Computed values

Crystal  System  Method  Remark  Result
amorphous Ga-Zn oxide (Ga:Zn = 1:1)  nearest metal to an H on metal at interstitial H (charge -1)  r2SCAN ΔSCF  not checked against measurements; a learned potential made the glass; some sites include a lasting rearrangement of the glass; most sites probably have a lower form  dispersion (1 s.d.) of gallium 2p core-level shifts among the 9 such sites occupied by gallium 0.20 eV
a-InGaZnO (In:Ga:Zn = 2:1:2)  metal with a share of the trapped electrons at an O vacancy holding one H (charge -1; with two electrons trapped on metals)  LAK ΔSCF on r2SCAN geometries  not checked against measurements; a learned potential made the glass; most sites may ionize in a larger cell; some sites aren't minima in HSE06; some sites include a lasting rearrangement of the glass; most sites are probably less stable than at charge +1  dispersion (1 s.d.) of gallium 2p core-level shifts among the 8 such sites occupied by gallium 0.14 eV; dispersion (1 s.d.) of indium 3d core-level shifts among the 28 such sites occupied by indium 0.22 eV
a-InGaZnO (In:Ga:Zn = 1:1:2)  metal with a share of the trapped electrons at an O vacancy holding one H (charge -1; with two electrons trapped on metals)  LAK ΔSCF on r2SCAN geometries  not checked against measurements; a learned potential made the glass; some sites may ionize in a larger cell; some sites include a lasting rearrangement of the glass; most sites are probably less stable than at charge +1  dispersion (1 s.d.) of gallium 2p core-level shifts among the 12 such sites occupied by gallium 0.26 eV; dispersion (1 s.d.) of indium 3d core-level shifts among the 23 such sites occupied by indium 0.25 eV